Computed values

rev-vdW-DF2 gives SiH4(ads) on Si-terminated t-WSi2(112) (Cl precoverage = 8.0 nm⁻²) (A = 1.24 nm²) (remark: this method missed its lab check on clean surfaces; the surface itself rearranges; the layer rearranges into a lower form than its reference; may include a further rebuilding of the surface) an adsorption energy (negative if bound) of -0.24 eV and a change in adsorption energy from the clean surface (positive if weaker) of 0.00 eV.

r2SCAN+rVV10 gives BCl3 on unpassivated GaSb(110) (0.63 intact molecules per nm²) (remark: this method missed its lab check) an adsorption energy (negative if bound) of -0.76 eV.

r2SCAN+rVV10 gives AlEt3 adsorbed on fluorinated anatase TiO2(101), with 5.2 terminal F and 5.2 bridging F per nm² (0.86 intact molecules per nm²) (remark: not checked against measurements; the gap nearly closes, so it's sensitive to the cell and method; counts from the monomer, though the vapour can be largely dimers; at best metastable, as a reacted form is lower in r2SCAN+rVV10) an adsorption energy (negative if bound) of -1.54 eV.

optB88-vdW//rev-vdW-DF2 gives CH3 adsorbed on Ir(111) with a precoverage of 2.9 PF3 nm⁻² (A = 1.03 nm²) (remark: the same calculation in rev-vdW-DF2 missed its lab check on clean surfaces) an adsorption energy (negative if bound) of -2.27 eV and a change in adsorption energy from the clean surface (positive if weaker) of -0.08 eV.

r2SCAN+rVV10//rev-vdW-DF2 gives Al(N(CH3)2)3 adsorbed on Al/Cu-terminated η2-CuAl(001) (axes b < c < a) (remark: the same calculation in rev-vdW-DF2 missed its lab check) an adsorption energy (negative if bound) of -3.28 eV and a formation energy (against Al(s), CH4(g), NH3(g) and H2(g)) of 2.44 eV.

RPBE//rev-vdW-DF2 predicts that CO2 adsorbed on Ru(10-15) with a precoverage of 8.9 CO nm⁻² (A = 1.35 nm²) (remark: the same calculation in rev-vdW-DF2 missed its lab check on clean surfaces; the layer rearranges into a higher form than its reference, and a lower one may exist; the search may have missed a lower arrangement of the layer) has an adsorption energy (negative if bound) of 1.02 eV and a change in adsorption energy from the clean surface (positive if weaker) of 1.21 eV.

HSE06-D3//r2SCAN+rVV10 gives MgCp2 adsorbed on hydroxylated monoclinic HfO2(001), with 7.6 bridging OH per nm² (0.95 intact molecules per nm²) (remark: not checked against measurements; partly dissociated, with a bond stretched by over 18%) an adsorption energy (negative if bound) of -1.42 eV.

RPBE-D3//r2SCAN+rVV10 gives Ti(NMe2)4 adsorbed on bare bixbyite In2O3(111) (0.56 intact molecules per nm²) (remark: not checked against measurements) an adsorption energy (negative if bound) of -2.11 eV.

r2SCAN+rVV10 gives EtOH adsorbed on GaN(10-10), with one F on each top Ga and one H on each top N (1.01 intact molecules per nm²) (remark: not checked against measurements) an adsorption energy (negative if bound) of -0.92 eV.

optB88-vdW//rev-vdW-DF2 gives CuI on the (101) face of Al/Cu-terminated θ-CuAl2 (remark: the same calculation in rev-vdW-DF2 missed its lab check) an adsorption energy (negative if bound) of -3.23 eV and a formation energy (against Cu(s), HI(g) and H2(g)) of -1.65 eV.

r2SCAN+rVV10//rev-vdW-DF2 predicts that AlHCl2 adsorbed on Al-terminated Ni2Al3(10-11) (remark: the same calculation in rev-vdW-DF2 missed its lab check) has an adsorption energy (negative if bound) of -2.51 eV and a formation energy (against Al(s), HCl(g) and H2(g)) of -4.19 eV.

rev-vdW-DF2//r2SCAN+rVV10 predicts that GaEt3 adsorbed on amorphous Al2O3 with 7.2 F per nm² (coverage 0.90 per nm², intact) (remark: not checked against measurements; one small patch, and a learned potential made the glass; the surface is metastable, as it has a lower form; a bond of the surface opens) has an adsorption energy (negative if bound) of -0.97 eV.

optB88-vdW//rev-vdW-DF2 gives adsorbed IrCl(CO)3 on IrAl(110) (mixed Al/Ir termination, CH3CH(CH2)CH3 precoverage 2.0 nm⁻²) (A = 1.02 nm²) (remark: the same calculation in rev-vdW-DF2 missed its lab check on clean surfaces; a bond is so stretched that an adsorbate may be little more than its pieces; an adsorbed state may be short-lived; it may split as it lands) an adsorption energy (negative if bound) of -3.46 eV.

rev-vdW-DF2//r2SCAN+rVV10 predicts that BMe3 adsorbed on bare monoclinic ZrO2(-111) (0.75 intact molecules per nm²) (remark: not checked against measurements) has an adsorption energy (negative if bound) of -1.13 eV.

r2SCAN+rVV10//rev-vdW-DF2 gives CH3Br on Si-terminated Mo5Si3(110) (remark: the same calculation in rev-vdW-DF2 missed its lab check) an adsorption energy (negative if bound) of -0.69 eV and a formation energy (against CH4(g), HBr(g) and H2(g)) of 0.16 eV.

optB88-vdW//rev-vdW-DF2 gives adsorbed Al(CH3)3 on Mo(110) with preadsorbed Cl at 8.0 atoms/nm² (A = 1.12 nm²) (remark: the same calculation in rev-vdW-DF2 missed its lab check on clean surfaces) an adsorption energy (negative if bound) of -0.65 eV.

rev-vdW-DF2 predicts that AlH3(N(CH3)3) adsorbed on Rh(111) precovered with 1.9 acac per nm² (1.57 nm² cell, acac: acetylacetonate) (remark: this method missed its lab check on clean surfaces; it may split as it lands) has an adsorption energy (negative if bound) of -3.67 eV.

RPBE//rev-vdW-DF2 gives CH3 on Al/Ni-terminated NiAl(110) with 2.4 dmap nm⁻² preadsorbed (1.64 nm² cell, dmap: 1-dimethylamino-2-propoxide) (remark: the same calculation in rev-vdW-DF2 missed its lab check on clean surfaces; the layer rearranges into a lower form than its reference) an adsorption energy (negative if bound) of -0.74 eV.

RPBE//rev-vdW-DF2 gives Ni(CH2CHCH2)2 adsorbed on Ni-terminated δ-Ni2Si(100) (axes b < a < c) precovered with 2.9 CH2CHCH2 per nm² (1.05 nm² cell) (remark: the same calculation in rev-vdW-DF2 missed its lab check on clean surfaces) an adsorption energy (negative if bound) of 1.34 eV and a change in adsorption energy from the clean surface (positive if weaker) of 2.71 eV.

RPBE//rev-vdW-DF2 predicts that IrF6 adsorbed on Si-terminated IrSi(011) (axes b < a < c) precovered with 3.8 N(CH3)2 per nm² (A = 1.57 nm²) (remark: the same calculation in rev-vdW-DF2 missed its lab check on clean surfaces; the layer rearranges into a higher form than its reference, and a lower one may exist) has an adsorption energy (negative if bound) of -3.13 eV.

r2SCAN+rVV10//rev-vdW-DF2 gives Mo(PF3)6(ads) on Si-terminated t-MoSi2(112) (H precoverage = 2.4 nm⁻²) (A = 1.65 nm²) (remark: the same calculation in rev-vdW-DF2 missed its lab check on clean surfaces) an adsorption energy (negative if bound) of -0.68 eV and a change in adsorption energy from the clean surface (positive if weaker) of -0.04 eV.

HSE06-D3//r2SCAN+rVV10 predicts that MoCl5 adsorbed on bare β-Ga2O3(010) (coverage 0.73 per nm², intact) (remark: not checked against measurements; partly dissociated, with a bond stretched by over 18%; the gap nearly closes, so it's sensitive to the cell and method; the surface is metastable, as it has a lower form; at best metastable, as a reacted form is lower in r2SCAN+rVV10; a bond of the surface opens) has an adsorption energy (negative if bound) of -4.02 eV.

optB88-vdW//rev-vdW-DF2 predicts that (CH3)2NNH2 adsorbed on Co(0001) (remark: the same calculation in rev-vdW-DF2 missed its lab check) has an adsorption energy (negative if bound) of -1.35 eV and a formation energy (against CH4(g), NH3(g) and H2(g)) of 2.03 eV.

ωB97M-V//r2SCAN+rVV10 predicts that N2O adsorbed on bare hexagonal La2O3(0001) (coverage 0.83 per nm², intact) has an adsorption energy (negative if bound) of -0.35 eV.